Calculated properties

HSE06 predicts that rhombohedral CaHg(CO3)2 [R-3] has a computed energy gap of 3.78 eV.

HSE06 predicts that monoclinic K3NaIn2Br6 [C2/m] has a computed energy gap of 3.57 eV.

HSE06 gives orthorhombic Ga2SnS4 [Cccm] a computed energy gap of 2.51 eV.

HSE06 gives monoclinic Li3Mn2FeO6 [C2/m] a computed energy gap of 2.01 eV.

r2SCAN+rVV10 predicts that monoclinic Rb2MgU2S6 [C2/m] has a computed energy gap of 0.00 eV.

r2SCAN predicts that cubic NiInSn [F-43m] has a computed energy gap of 0.00 eV.

HSE06 gives rhombohedral K2LiAsBr6 [R-3] a computed energy gap of 3.30 eV.

HSE06 predicts that Ta2Co2InSb [I-42d] has a computed energy gap of 1.18 eV.

HSE06 predicts that trigonal HfZrN [P3m1] has a computed energy gap of 0.00 eV.

r2SCAN predicts that Ca2Pd2Al [C2/c] has a computed energy gap of 0.00 eV.

r2SCAN+rVV10 predicts that monoclinic C14H20CoSi2 [P21] has a computed energy gap of 0.82 eV.

HSE06 predicts that monoclinic Cu3V2O9(O2) [C2/m] has a computed energy gap of 1.51 eV.

r2SCAN predicts that tetragonal Sr2Pt4AgSi3 [P-4m2] has a computed energy gap of 0.00 eV.

HSE06 gives RbNaIrBr6 [P312] a computed energy gap of 1.15 eV.

r2SCAN+rVV10 predicts that AgPbOBr [P4/nmm] has a computed energy gap of 0.68 eV.

HSE06 predicts that monoclinic RbLiMoCl6 [C2] has a computed energy gap of 1.55 eV.

HSE06 predicts that Ga4SnTe7 [Pmn21] has a computed energy gap of 1.56 eV.

r2SCAN+rVV10 gives orthorhombic C8H7ClO [P212121] a computed energy gap of 2.98 eV.

HSE06 predicts that triclinic ZnPO3F [P-1] has a computed energy gap of 6.18 eV.

HSE06 predicts that triclinic C44H24N4 [P-1] has a computed energy gap of 0.73 eV.

HSE06 predicts that monoclinic K2TlUTe4 [P2/m] has a computed energy gap of 0.00 eV.

HSE06 gives SrZnC [C2/m] a computed energy gap of 0.00 eV.

HSE06 gives monoclinic PdSbTe3 [C2/m] a computed energy gap of 0.00 eV.

HSE06 gives Ba2PtH6 [Cmce] a computed energy gap of 2.69 eV.